Simulation summary

## AlTaO$_{4}$ (space group I4$_{1}$md, #109), (110)-oriented surface, 4.6 Å slab
vdW-DF-C09 results
VBM depth below vacuum: 8.0 eV

## WO$_{2}$Cl$_{2}$ (space group Pmc2$_{1}$, #26), 2D form, 1-layer-thick film
rev-vdW-DF2 results
VBM depth below vacuum: 8.1 eV